DFT results

Sc₃CS₂ [Immm, no. 71] / r2SCAN / rigidity modulus 87.4 GPa / elastic modulus (E) 210 GPa / ν 0.20 / ρ 3.63 g/cm3 / incompressibility K 117 GPa / universal anisotropic index 0.13